First-principles data

Ca2La2Pd2CuAg (Cm) by r2SCAN -> density of states within about 0.4 eV of the Fermi level 0.654 states/eV per atom, shear modulus (Hill average) 18.99 GPa, Young's modulus (Hill average) 50.86 GPa, energy of mixing from CaLaPdCu and CaLaPdAg in the Amm2 structure 3.156 meV/atom, Poisson's ratio (Hill average) 0.339, longitudinal speed of sound in a polycrystal 3.581 km/s
D022 VPt3 (I4/mmm), copper dopant on a platinum site (Cu_Pt) (site 2 of 2), site fraction 1/24 by r2SCAN+rVV10 -> density of states within about 0.4 eV of the Fermi level 0.807 states/eV per atom, spin polarisation near the Fermi level 37.35 %, net spin moment of the cell 8.253 μB, largest spin moment on one atom 1.370 μB
Pd5Ag2Te (I4mm), iodine dopant on a tellurium site (I_Te), site fraction 1/4 by r2SCAN -> density of states within about 0.4 eV of the Fermi level 0.445 states/eV per atom
BaGaAl (P3m1), neutral vacant aluminum site (Va_Al), supercell of 54 atoms by r2SCAN -> density of states within about 0.4 eV of the Fermi level 0.583 states/eV per atom
Co7P4 (P-6m2) by r2SCAN -> density of states within about 0.4 eV of the Fermi level 0.745 states/eV per atom, spin polarisation near the Fermi level -48.65 %, largest spin moment on one atom 1.335 μB
SrPtIn (P31m), tin dopant on an indium site (Sn_In), site fraction 1/9 by HSE06 -> density of states within about 0.4 eV of the Fermi level 0.406 states/eV per atom
theta-CuGa2 (P4/mmm), silicon dopant on a gallium site (Si_Ga), 6.25% Si-doped by PBEsol -> density of states within about 0.4 eV of the Fermi level 0.267 states/eV per atom
Mn4FeCo3Al4 (I4mm) by PBEsol -> density of states within about 0.4 eV of the Fermi level 0.735 states/eV per atom, spin polarisation near the Fermi level -6.93 %, shear modulus (Hill average) 118.0 GPa, Young's modulus (Hill average) 296.3 GPa, highest zone-centre vibration of the computed cell 397.0 cm⁻¹, largest spin moment on one atom 2.264 μB
HfZr4N5 (I4/mmm) by LAK -> density of states within about 0.4 eV of the Fermi level 0.311 states/eV per atom
Zr5Si3N (P6_3/mcm) by LDA -> density of states within about 0.4 eV of the Fermi level 0.450 states/eV per atom
Mn2Al (I4/mmm) by r2SCAN -> density of states within about 0.4 eV of the Fermi level 0.786 states/eV per atom
In3N2P (Cmc21) by optB88-vdW -> density of states within about 0.4 eV of the Fermi level 0.058 states/eV per atom
VPd2Ag (P4/mmm), platinum dopant on a palladium site (Pt_Pd), site fraction 1/16 by rVV10 -> density of states within about 0.4 eV of the Fermi level 0.878 states/eV per atom
Au4In2Sb (P2_1/m), neutral indium interstitial (In_i), supercell of 28 atoms by PBEsol -> density of states within about 0.4 eV of the Fermi level 0.384 states/eV per atom
MgTiRh4Zn2 (P4/mmm), neutral Zn vacancy (site 2 of 2), 32-atom cell by GAM -> density of states within about 0.4 eV of the Fermi level 0.514 states/eV per atom
CoAu3Cu2Sn6 (C2/m) by r2SCAN+rVV10 -> density of states within about 0.4 eV of the Fermi level 0.371 states/eV per atom